Computed values

a-SiO2 slab with 4.1 surface OH per nm², reaction [CHO2]* + Mo(CO)6 → [CHO2]Mo(CO)5* + CO at a full inhibitor layer of HCOOH (bound by HCOOH + OH* → CHO2* + H2O; 4.1 per nm²), 1.45 nm² supercell; rev-vdW-DF2//r²SCAN+rVV10 (remark: not checked against measurements; from a constrained structure, not a true saddle; one patch of a glass that a learned potential made; the slab has a lower form); apparent activation energy relative to the separated reactants 0.94 eV; energy barrier with respect to the adsorbed state 1.38 eV